Simulation summary

With hybrid DFT (HSE06), we obtain for a lutetium-for-lanthanum substitution (Lu_La) in hexagonal La3MnAlS7 [P63, No. 173] (1 in 6) (remark: not the ground state) a lattice parameter a of 10.10 angstrom, a c-axis lattice parameter of 6.162 angstrom, an average of the 11 shortest interatomic distances from the doping site of 3.133 angstrom and a relative change in volume per atom of -1.937 %. With PET-OMat-S (machine-learned potential), we obtain for orthorhombic Nb3V5 [Cmmm, No. 65] a formation energy per atom of 0.04 eV per atom. With hybrid DFT (HSE06), we obtain for neutral carbon on the nitrogen site (C_N) (site 3 of 5) in triclinic Hf4Ti2CN5 [P1, No. 1] (24-atom cell) an electronic density of states near the Fermi level (within about 0.4 eV) of 0.246 states/eV per atom. With HISS, we obtain for a boron-for-tellurium substitution (B_Te) in NiAs-type ScTe (5.56% B) an electronic density of states near the Fermi level (within about 0.4 eV) of 0.418 states/eV per atom. With hybrid DFT (HSE06), we obtain for rhombohedral KNa2SbCl6 [R3, No. 146] a calculated largest energy gap near the Fermi level of 4.559 eV and a calculated HOMO-LUMO gap of 4.559 eV. Calculations on BaSr3La4N4Se4 [P1] with PET-OMat-S (machine-learned potential) yield a shear sound speed (polycrystalline) of 2.097 km/s and a θD from elastic constants of 228.0 K. With r2SCAN+SOC, we obtain for Sc2RuBi [P4/mmm] (remark: doubtful) an electronic density of states near the Fermi level (within about 0.2 eV) of 0.254 states/eV per atom and an avg. Fermi velocity vF of 6.697 10⁵ m/s. With DFT (LDA), we obtain for a (110)-oriented surface of tetragonal Hf2ZnIn [P4/mmm, No. 123] (8.5 Å film) a WF of 4.16 eV. Calculations on the (100) surface of Y2Te3 [Fddd] (8.6 Å film) with hybrid DFT (HSE06) yield a calculated energy band gap of 1.56 eV. With r2SCAN+rVV10, we obtain for monoclinic ZrTiCoNiGe2 [Pm, No. 6] a formation energy per atom of -0.69 eV per atom. With HISS, we obtain for a neutral zinc monovacancy (V_Zn) in orthorhombic BaCaZnTe3 [Cmcm, No. 63] (36-atom cell) a calculated largest energy gap near the Fermi level of 1.466 eV and a maximum local spin moment of 0.424 Bohr magnetons. Calculations on a neutral sulfur monovacancy (V_S) (site 1 of 4) in trigonal Cd3Hg3S4Te2 [P3m1, No. 156] (48-atom cell) with CAM-B3LYP+SOC yield a calculated largest energy gap near the Fermi level of 2.207 eV and a calculated HOMO-LUMO gap of 2.207 eV. With DFT (r2SCAN), we obtain for monoclinic SiGeS4 [P21, No. 4] (remark: doubtful: it includes the strain energy of another functional's geometry) a formation energy per atom of -0.59 eV per atom. With vdW-DF-cx, we obtain for orthorhombic AlB3N3P [Imm2, No. 44] an electronic density of states near the Fermi level (within about 0.4 eV) of 0.159 states/eV per atom. Calculations on neutral silicon on the rhodium site (Si_Rh) in tetragonal LaRhSiN [P4/nmm, No. 129] (32-atom cell) with HISS yield an electronic density of states near the Fermi level (within about 0.4 eV) of 0.238 states/eV per atom. Calculations on Ge substituting for Al in Hf3Rh2CuGaAl2 [Cm] (1 in 6) with PET-MAD-S 1.6 (machine-learned potential) yield a substitution energy of 0.19 eV. Calculations on Ga3AlP2As2 [Pm] with r2SCAN+D3(BJ) yield a calculated largest energy gap near the Fermi level of 1.697 eV and a calculated HOMO-LUMO gap of 1.697 eV. Calculations on Zr8CuNiGa2 [P422] with DFT (r2SCAN) yield a formation energy per atom of -0.35 eV per atom. With AM05, we obtain for a lead-for-aluminum substitution (Pb_Al) in tetragonal Ca2Pd4AlGe3 [P-4m2, No. 115] (1 in 4) (remark: doubtful: it includes the strain energy of another functional's geometry) a substitution energy of 1.19 eV. Calculations on a (001)-oriented surface of orthorhombic Pt4Sn [Imma, No. 74] (22.0 Å film) with DFT (r2SCAN) yield an average nearest-neighbor distance ⟨dNN⟩ of 2.726 angstrom, a film thickness t from the outermost nuclear positions of 20.63 angstrom and a min. internuclear distance of 2.672 angstrom. Calculations on an aluminum-for-cadmium substitution (Al_Cd) in trigonal Mg2CdHgSe4 [P3m1, No. 156] (1 in 4) with WC (remark: doubtful: it includes the strain energy of another functional's geometry) yield a substitution energy of 0.24 eV. Calculations on a (010)-oriented surface of monoclinic Sr2Pt2Sn [C2/c, No. 15] (8.9 Å film) with DFT-PBEsol yield a WF of 3.18 eV. Calculations on tetragonal NbPd14Ag [P4/mmm, No. 123] with DFT-PBEsol yield an electronic density of states near the Fermi level (within about 0.4 eV) of 1.112 states/eV per atom. Calculations on a neutral scandium monovacancy (V_Sc) in rhombohedral LuScB2O6 [R-3, No. 148] (40-atom cell) with mBEEF yield a total magnetization of the cell of 3 Bohr magnetons and a maximum local spin moment of 0.328 Bohr magnetons.